Calculated properties

Calculations on HCOOH(ad) → CHOH(ad) + O(ad) on EtCp/Ru(10-15) (EtCp precoverage 1.8 × 10¹⁴ cm⁻²) (1.69 nm² cell) with harmonic transition-state theory on RPBE//rev-vdW-DF2 (remark: an adsorbed state may be short-lived) yield a base-10 logarithm of the forward reaction rate constant in s⁻¹ at 200 °C of 2.7, a base-10 logarithm of the forward reaction rate constant in s⁻¹ at 300 °C of 4.5 and a base-10 logarithm of the forward reaction rate constant in s⁻¹ at 400 °C of 5.7.
Calculations on the (Si_Hf–V_O) defect complex in baddeleyite-type hafnium dioxide (on the O site with 3 Hf neighbours at a mean 2.08 Å, net spin 1 μB at charge -1 and 0 μB at charge -2) with DFT (r2SCAN) (remark: such values missed their lab check) yield an E(q = -1, R_eq of q = -2) − E(q = -1, R_eq of q = -1) of 0.74 eV, a mean number of phonons emitted (Huang–Rhys factor) on relaxing in charge state -1 from the charge -2 geometry of 22, an effective vibrational energy ħΩ of the charge -1 state along the -1/-2 configuration coordinate of 25 meV, an E(q = -2, R_eq of q = -1) − E(q = -2, R_eq of q = -2) of 0.63 eV, a mean number of phonons emitted (Huang–Rhys factor) on relaxing in charge state -2 from the charge -1 geometry of 19 and an effective vibrational energy ħΩ of the charge -2 state along the -1/-2 configuration coordinate of 23 meV.
Calculations on 4H-SiC (P63mc) with Be on 2.78% of the C sites (1.3×10²¹ cm⁻³) (periodic array of neutral dopants, site beside 4 Si (quasi-cubic), at the undoped r2SCAN lattice, site symmetry 3m, no spin-orbit coupling) with TASK on r2SCAN geometries (remark: not checked against measurements; another form is close in energy, and other methods may prefer it; the valence band edge is ill-defined) yield a calculated average energy of the lowest minority-spin dopant band in the gap above the VB edge of 0.97 eV, a calculated bottom of the lowest-lying minority-spin impurity band within the bandgap, relative to the VBM of 0.82 eV, a calculated top of the lowest minority-spin impurity band in the gap above the valence band edge of 1.13 eV, a degree of occupation of the lowest minority-spin impurity band in the forbidden gap of 91 %, a localisation on the Be atom of the lowest minority-spin in-gap impurity band of 27 % and a contribution from atoms neighbouring the Be impurity to the lowest-lying minority-spin defect band in the gap of 31 %.
Calculations on one HF molecule in boron-doped amorphous silica (4 B per 15 Si, Si30B8O72 supercell) (at one cell's lowest site, centred 2.7 Å from the nearest atom of the undisturbed glass, closest contact H to O 1.73 Å, at rest) with r2SCAN+rVV10 (remark: the glass is a bond-switching model) yield a net Bader charge on the molecule of -0.04 e, a bond length r of the molecule of 0.950 Å, a max. glass-atom displacement of 0.08 Å and a glass deformation energy E_def of 0.07 eV.
With ωB97M-V//ωB97X-D3(BJ), we obtain for the gas-phase ion-pair formation e⁻ + V(NMe2)2 → V(NMe2)⁻ + NMe2⁺ (rearranged) + e⁻ (remark: not checked against measurements) an E_th (thermochemical, 0 K) of 8.26 eV.
Calculations on an O atom (bonded to 3 Ga; 1.66 Å from the defect) at interstitial H (charge -1; as a hydroxyl; nearest metals Ga at 2.4 Å, In at 2.5 Å, In at 2.6 Å, Ga at 2.6 Å and Ga at 2.8 Å) in a-InGaO (In:Ga = 1:1) with DFT (r2SCAN) (remark: such values missed their lab check; a learned potential made the glass; it may ionize in a larger cell; metals trap two of the electrons, and in HSE06 such forms are almost never as stable as charge +1; includes a lasting rearrangement of the glass) yield an electric quadrupole coupling constant C_Q of the O-17 nucleus of 4.80 MHz and an EFG asymmetry parameter η of 0.78.
Calculations on Mg impurity in RhAl (rhodium aluminide) [Pm-3m, #221] (rich limits set by the pure elements or spontaneous vacancies, ignoring other compounds) with RPBE on r2SCAN geometries (remark: the same calculation in r2SCAN missed its lab check) yield an activation energy for Al-vacancy-mediated diffusion at equilibrium under Rh-rich conditions, referenced to the most stable site of 2.03 eV and an Al-rich equilibrium activation enthalpy of diffusion via V_Al, with its most stable site as the zero of energy of 3.62 eV.
With DFT (r2SCAN), we obtain for an In atom (bonded to 6 O; 3.88 Å from the defect) at an O vacancy with one H 2.3 Å away (charge -1; as H on metal; the missing O was bonded to 2 In and 2 Ga; the metals nearest to the vacant site are In at 1.8 Å, Ga at 2.2 Å, In at 2.4 Å, Ga at 2.4 Å and In at 2.8 Å) in a-InGaZnO (In:Ga:Zn = 3:2:1) (remark: not checked against measurements; a learned potential made the glass; metals trap two of the electrons, and in HSE06 such forms are almost never as stable as charge +1; without the cell's charged background, about 0.2 eV higher per unit of positive charge; with the core hole its sign may differ) an initial-state ΔBE(In 1s) vs. the In mean in the defect-free film of -0.10 eV and an In 1s binding energy shift in the initial-state approximation, relative to the same atom without the defect of 0.22 eV.
Calculations on the cathodic half-reaction [Sn(C6H5O7)(OH)3]²⁻ + 2 H⁺ + 2 e⁻ → [Sn(C6H4O7)(H2O)]²⁻ + 2 H2O in aqueous medium (ligand, in any protonation state: citrate) with PBE0-D3(BJ)/SMD//B3LYP-D4 with no outer waters (remark: the same calculation in ωB97M-V/SMD missed its lab check; the method's mean absolute error on like measurements is 0.38 V) yield an E° vs SHE of 0.17 V.
Calculations on an isolated Au atom adsorbed on the basal plane of single-layer 1T-PtS2 with transition-state theory on r2SCAN+rVV10 (remark: this method missed its lab check on barriers; may depend on the cell and k-mesh) yield a k_hop per path along the easiest direction (T = 25 °C) of 8.6e+08 s⁻¹, a k_hop per path along the easiest direction (T = 100 °C) of 3.4e+09 s⁻¹, a k_hop per path along the easiest direction (T = 250 °C) of 1.6e+10 s⁻¹ and a k_hop per path along the easiest direction (T = 400 °C) of 3.8e+10 s⁻¹.
Calculations on the band of the Ru-C stretch of C bonded to O and Ru (one mode per cell) at the reacting site after the step O-Ru(C5H5)(CO)2* + H2O → O-Ru(OH)(CO)2* + CpH (earlier: RuCpEt(CO)2 binds at O-H and loses Et as C2H6) on α-cristobalite SiO2(101) with 4.9 single silanols per nm² (1.6 nm² cell) with rev-vdW-DF2 (remark: such values missed their lab check in r2SCAN+rVV10; the product may have lower forms) yield a harmonic vibrational wavenumber ν̃ of 569 cm-1.
Calculations on an In atom (neighbours O at 2.10, 2.12, 2.17 and 2.32 Å; H at 1.77 Å; nearest metal In at 2.98 Å; 1.77 Å from the defect) at an O vacancy with one H 2.8 Å away (charge -1; as H on metal; the missing O was bonded to 3 In; the metals nearest to the vacant site are In at 1.4 Å, Zn at 2.0 Å, Zn at 2.4 Å, In at 2.5 Å and Zn at 3.2 Å) in a-InZnO (In:Zn = 2:1) with LAK ΔSCF on r2SCAN geometries (remark: not checked against measurements; a learned potential made the glass; the structure isn't a minimum in HSE06; it may ionize in a larger cell; metals trap two of the electrons, and in HSE06 such forms are almost never as stable as charge +1; without the cell's charged background, about 0.2 eV higher per unit of positive charge) yield an In 3d core-level binding energy shift relative to the In average in the defect-free film of 0.07 eV.
Calculations on Pt(CO)3(pyridine) → Pt(CO)3 + pyridine, isolated molecules (py: pyridine) with ωB97M-V//ωB97X-D3(BJ) (remark: not checked against measurements) yield a dissociation energy at 0 K of 0.29 eV.
Calculations on the reaction HBr(g) → Br(surface) + 1/2 H2(g) on initially clean ZrN(100) after adsorption of 14.3 Br atoms per nm² (0.84 nm² cell) with r2SCAN+rVV10 (remark: not checked against measurements; a rebuilt layer, which a real surface needn't reach; its electronic state is in doubt) yield a cumulative average reaction energy up to this coverage, starting from zero of -1.51 eV.
With rev-vdW-DF2, we obtain for Rh(cyclo[CCHCHCHCH])(CH2CHCHCH2)* on the Rh(100) surface (remark: an adsorbate's ring lies on the surface, and has nearly left its metal) a net Bader charge of the adsorbate of -0.29 e, an adsorption-induced work function shift Δφ for a surface area of 1.82 nm² per adsorbate of -0.72 eV and a top harmonic vibrational frequency of the adsorbed species of 3113 cm-1.
Calculations on one impact of a neutral 25 eV Ar atom on initially bare TiN(100), after adding 8.4 Cl per nm² (incident along the normal, aimed at a point 0.1 Å from the highest atom, which is Cl, on a line that passes 0.10 Å from Cl 2.2 Å above the top and 0.10 Å from Ti at the top, slab at 0 K, depths below the host's highest atom, negative above it) with r2SCAN molecular dynamics (remark: one trajectory, not a mean) yield a substrate kinetic energy E_k at 1.2 fs of 0.00 eV, a substrate kinetic energy E_k at 7.1 fs of 0.00 eV, a substrate kinetic energy E_k at 13.1 fs of 0.02 eV, a substrate kinetic energy E_k at 19.4 fs of 0.73 eV, a substrate kinetic energy E_k at 26.1 fs of 6.94 eV and a substrate kinetic energy E_k at 35.5 fs of 11.29 eV.
Calculations on the reaction Al(CH3CH(CH2)CH3)I2* → AlI2* + CH3CH(CH2)CH3* on Al/Cu-terminated θ-CuAl2(101) with harmonic transition-state theory on r2SCAN+rVV10//rev-vdW-DF2 (remark: the same calculation in rev-vdW-DF2 missed its lab check on barriers) yield a base-10 logarithm of the forward reaction rate constant in s⁻¹ at 200 °C of 4.6, a base-10 logarithm of the forward reaction rate constant in s⁻¹ at 300 °C of 5.9, a base-10 logarithm of the forward reaction rate constant in s⁻¹ at 400 °C of 6.9, a 300 °C reverse rate constant per site at unit coverages, log10(k/s⁻¹) of 8.5 and a log10 of the reactive sticking probability at 300 °C of 0.0.
Calculations on the reaction SiH(NMe2)3 → SiH(NMe2)2* + NMe2* (dissociative adsorption) on bare surface of amorphous InGaZnO4 (1.16 nm² cell) with r2SCAN+rVV10 (remark: one patch of a glass that a learned potential made) yield a new Si-O bond length in the product of 1.68 Å and a new N-In bond length in the product of 2.10 Å.
Calculations on a single Re adatom on bare α-Al2O3(0001) with HSE06//r2SCAN+rVV10 (remark: the same calculation in r2SCAN+rVV10 missed its lab check on barriers) yield an adatom migration barrier for hopping in the most favourable direction of 0.191 eV.
Calculations on the ligand transfer F* + AlCl(CH3)2 → CH3* + AlFCl(CH3), which hands CH3 to a top In atom (originally bonded to 3 O and 3 F; already with 1 CH3 in place of as many F) on fluorinated bixbyite In2O3(111), with 3.4 F per nm² (1.78 nm² cell) with r2SCAN+rVV10 (remark: not checked against measurements; the ligand ends on another atom) yield a net reaction energy including product desorption, relative to the separated reactants of -0.31 eV.
With binary-encounter-Bethe (BEB) theory on G0W0 levels//ωB97X-D3(BJ), we obtain for gaseous PCl4 (name: phosphorus tetrachloride) (remark: this method missed its lab check) a peak total electron-impact ionisation cross-section of 16.8 Å².
With HSE06 ΔSCF on r2SCAN+rVV10 geometries, we obtain for a C atom (in C2H6In; bonded to 3 H and In; one of 2 alike) of the adsorbed product of the step InMe3 → InMe2* + Me* on Ge(100)-p(2×2) (clean, buckled dimers) (coverage 0.78 per nm²) (remark: its lab check passed, but had no case like this; the product may have lower forms) a C 1s binding energy (referenced to the vacuum level of the adsorbate-free surface, calibrated to one measured line) of 287.89 eV.
With PBEsol with a finer k-mesh on r2SCAN+rVV10 geometries, we obtain for (111)-oriented polar orthorhombic HfO2 (space group Pca2_1) between short-circuited (0001)-oriented ruthenium electrodes (6 cation planes thick, hcp Ru strained to fit the film, abrupt single-domain model, polarization counted from cubic fluorite, with 1/2 O added and 1/2 H added for each outermost cation at its top interface) (remark: not checked against measurements) an areal energy difference ΔE/A (polarised up minus polarised down) of -0.25 J m⁻².
Calculations on the (Al_Ga–Li_Ga) defect complex in hexagonal gallium(III) nitride (net spin 2 μB at charge 0 and 1 μB at charge -1) with r2SCAN + one-dimensional multiphonon theory with HSE06 coupling (remark: from an extrapolated curve; near or past the s-wave limit, so it only shows fast capture; such values missed their lab check badly, and real capture can be far faster) yield a σ_p (direct multiphonon, 300 K, q = -1) of 2.6e-13 cm².
With HISS, we obtain for N replacing O, plus added H, near the interface of an amorphous HfO2 layer on amorphous InGaZn4O7 (0.5 Å into the amorphous InGaZn4O7 from interface 1) (remark: one site in one model; the defect moves or rebonds away from this site; the passivant doesn't stay bonded at the defect; includes a wider rearrangement of the stack; its depth differs with its charge; not checked against measurements) an energy released on binding a free H atom, with the defect in charge state +3 both before and after of 3.52 eV.
With RPBE on rescaled PBEsol geometries, we obtain for a freestanding 0.79 nm thick membrane with (0001) surface orientation, made of Co (cobalt) [P6_3/mmc, #194] (4 atomic layers, with 9.6 O atoms/nm² adsorbed in an ordered layer on the top face) a highest atom-resolved magnetic moment of 1.79 Bohr magnetons, a lowest site magnetic moment (largest moment taken as positive) of 0.09 Bohr magnetons and a signed sum of atomic magnetic moments in the 9-atom cell of 13.41 Bohr magnetons.
Calculations on Zr substituting for Ta at the unstable stacking fault for 1/2[1-11] slip on (110) in Ta (tantalum metal) [Im-3m, #229] with DFT (r2SCAN) yield a Bader charge on Zr at the site closest to the fault plane of 0.92 e, a nearest-neighbor distance of Zr on the site nearest the fault plane of 2.897 Å, a QTAIM charge of Zr at a site remote from the fault of 0.96 e, a shortest bond length of Zr in the bulk-like region away from the fault of 2.92 Å and a relaxation volume far from the fault of 4.0 Å³.
Calculations on the (CH3)2NNH2* → N(CH3)2* + NH2* step on acac-precovered Mo(110) (2.3 acac nm⁻²) (1.75 nm² cell, acac: acetylacetonate) with optB88-vdW//rev-vdW-DF2 (remark: the same calculation in rev-vdW-DF2 missed its lab check on clean surfaces' barriers; the layer has a lower arrangement that the search missed; any barrier to entering the layer is left out) yield a transition-state energy referenced to the vapour-phase reactant of -0.77 eV.
With hybrid DFT (HSE06), we obtain for a near-interface indium vacancy in the Al2O3/As-terminated In0.5Ga0.5As(001) stack (5.4 Å into the In0.5Ga0.5As from interface 2, the lower As-terminated (001) face of In0.5Ga0.5As against Al2O3, at a site bonded to 4 As) (remark: one site in one model; shallow levels aren't counted; the defect moves or rebonds away from this site) a charge state with minimum formation energy at the In0.5Ga0.5As VBM of 1 e and a favored charge state under n-type-limit conditions, E_F = E_C of In0.5Ga0.5As of -1 e.
Calculations on randomly placed Cl atoms on Cu sites in Cu [Fm-3m] (12.0 per 100 lattice sites) with DFT (PBEsol) (remark: the lattice partly rebuilt itself on relaxing; a cell changed shape, which a film might not allow) yield a typical nearest-neighbour Cl–Cl separation of 3.11 Å, a typical shortest Cl–Cu distance for each Cl atom of 2.29 Å and a typical nearest-neighbour Cu–Cu separation of 2.43 Å.
Calculations on the reaction CH3C(CH)(CH3)NH2* → CH3C(C)(CH3)NH2* + H* on W(110) with harmonic transition-state theory on r2SCAN+rVV10//rev-vdW-DF2 (remark: the same calculation in rev-vdW-DF2 missed its lab check on barriers) yield a base-10 logarithm of the forward reaction rate constant in s⁻¹ at 200 °C of 11.4, a base-10 logarithm of the forward reaction rate constant in s⁻¹ at 300 °C of 11.8, a base-10 logarithm of the forward reaction rate constant in s⁻¹ at 400 °C of 12.0 and a 300 °C reverse rate constant per site at unit coverages, log10(k/s⁻¹) of 3.2.
Calculations on V_Si near the polar-face nitrided SiO2–4H-SiC interface (3.2 Å into the 4H-SiC from interface 1, the Si face, (0001), of 4H-SiC against nitrided SiO2, at a site bonded to 4 C) with hybrid DFT (HSE06) (remark: one site in one model) yield a total spin magnetization in charge state -1 of 3 Bohr magnetons, a shortest C···C separation across the vacancy, charge state -1 of 3.30 Å and a maximum Hirshfeld spin moment on a single atom (C), charge state -1 of 0.54 Bohr magnetons.